DFT results

revPBE0 gives orthorhombic KBa2BiO5 in Immm a computed band gap Eg of 3.70 eV.
DFT-HSE06 gives trigonal Hf2TaW2N5 in P3m1 a computed band gap Eg of 0.00 eV.
WC predicts that trigonal Sr2PI in P-3m1 has a computed band gap Eg of 1.46 eV.
r2SCAN+SOC gives orthorhombic TiZn5 in Cmmm a computed band gap Eg of 0.00 eV.
DFT-HSE06 predicts that monoclinic ordered Sn0.5Ge0.5O in Pc has a computed band gap Eg of 2.46 eV.
DFT-HSE06 predicts that cubic Sc3ZnO in Pm-3m has a computed band gap Eg of 0.00 eV.
DFT-HSE06 gives tetragonal Al2S2Se in I41md a computed band gap Eg of 3.85 eV.
HISS predicts that TiNbCoAl5 in P4/mmm has a computed band gap Eg of 0.00 eV.